DFT results

Calculations on Mn₃FeV₂Al₂ (#69) with PBEsol (remark: doubtful; without LO-TO splitting) yield a highest phonon wavenumber at q = 0 (without LO–TO splitting) of 434 cm⁻¹.

Calculations on Hf₂C (#164) with r2SCAN yield a Debye characteristic temperature from elastic data of 297.0 K.

With PBEsol, we obtain for PtTeO (#129) (on the lattice of NiTeO) a computed VBM–CBM gap of 0.0 eV.

Calculations on Cr2TiNbN4 (P2/m) (spins 120° spiral) with HSE06 yield a net magnetization of 0.0 μ_B/atom.

Calculations on Sc₂TiNbGe₂ (#115) (+3% biaxial strain in the (001) plane, other dimensions held) with r2SCAN yield an average nearest-neighbor distance ⟨dNN⟩ of 2.830 angstrom, a minimum first-shell distance around Sc of 2.906 angstrom and a maximum distance from Sc to its first-shell neighbors of 2.908 angstrom.

Calculations on GaCoF6 (R-3) (at 10 GPa) with r2SCAN yield a volume per atom of 10 Å3/atom.

With PBEsol, we obtain for HfSn₂O₆ (#162) a bulk modulus B of 200 GPa.

With LDA, we obtain for PtAgSn₆ (#148) a DOS within ~0.2 eV of EF of 0.453 states/eV per atom.

Calculations on Ag₂AuSn (#123) (on the lattice of Cu2AuSn) with PBEsol yield an average nearest-neighbor distance ⟨dNN⟩ of 2.763 angstrom and an average of the 12 shortest interatomic distances from the Ag site of 2.796 angstrom.

With MACE-MPA-0 (machine-learned potential), we obtain for CsAgBr₂I (#139) a formation energy per atom of -1.0 eV atom⁻¹.

With r2SCAN, we obtain for Au₅ScS₄ (#2) (on the lattice of Au5AsS4) (remark: doubtful: the gap is so narrow that the bands may be crossed or inverted) a computed VBM–CBM gap of 0.1 eV.

Calculations on Hg₂GaBi₅ (#8) with PBEsol yield a formation energy per atom of 0.1 eV atom⁻¹.

With PBEsol, we obtain for Na₂YLaTe₄ (#10) (remark: doubtful) an effective mass of electrons of 0.45 mₑ.

With r2SCAN+D3(BJ), we obtain for α-carbon monoxide an optical transition energy (median) of 10.90 eV.

Calculations on Ta₂W₄Mo (#166) with LDA yield a DOS within ~0.2 eV of EF of 0.404 states/eV per atom.

Calculations on In₂Al₅P₆As (#160) with PBEsol yield a directional harmonic mean hole mass ⟨1/mh*⟩⁻¹ of 0.316 mₑ.

Calculations on Zn₄P₆N₁₂S (#217) with r2SCAN yield an a of 8.168 angstrom, a density ρ of 3.946 g/cc, an average nearest-neighbor distance ⟨dNN⟩ of 1.727 angstrom, a minimum first-shell distance around P of 1.627 angstrom and a maximum distance from P to its first-shell neighbors of 1.627 angstrom. As measured, Zn4P6N12S (I-43m) has a = 8.227 Å (cubic) and a density of 3.86 g/cm³ (cubic, X-ray density from lattice parameter).

Calculations on CuCr₅Se₈ (#216) (-2.4% biaxial strain in the (001) plane) with HSE06 yield a net magnetization of 1.1 μ_B/atom.

With PET-OMAD-S (machine-learned potential), we obtain for Ta₆V₂Au (#71) a bulk modulus B of 191 GPa.

With r2SCAN, we obtain for Ru₃Pd₃Al₅In (#35) a DOS within ~0.4 eV of EF of 0.224 states/eV per atom.

Calculations on FePtPdNi (#119) with SOGGA yield a computed VBM–CBM gap of 0.0 eV.

Calculations on cuprous hexafluoroantimonate (#148) with r2SCAN+D3(BJ) yield a net magnetization of 0.0 μ_B/atom.

Calculations on Li₂InGaSe₂Te₂ (#39) with PET-OMAD-S+D3(BJ) (machine-learned potential) yield a GH of 11.10 GPa, an aggregate Young's modulus Y (VRH) of 29.69 GPa, a maximum zone-centre phonon frequency ω_max of the modelled cell of 402.2 cm⁻¹, an energy relative to the ordered C2 structure of 36.51 meV/atom, a VRH Poisson's ratio of 0.338 and a longitudinal sound velocity vl (polycrystalline) of 3.055 km s⁻¹.

With r2SCAN, we obtain for Co₅RuAl₆ (#65) a density ρ of 6.635 g/cc, an average nearest-neighbor distance ⟨dNN⟩ of 2.447 angstrom, an a of 4.033 angstrom, a cell parameter along the b axis of 12.11 angstrom, a c of 5.714 angstrom and an average of the 8 shortest interatomic distances from the Co site of 2.469 angstrom.